Simulation summary

gaseous Cu(Me-amd)2, Me-amd: N,N'-dimethylacetamidinato
functional: ωB97M-V//PBE0-D3(BJ)
ground-state multiplicity: 2